- Pb$_4$MgS$_3$Se$_2$ (I4mm, no. 107), +1.5% shear strain between [100] and [001]: PBEsol elastic strain energy 0.197 meV/atom, shearing stress 0.167 GPa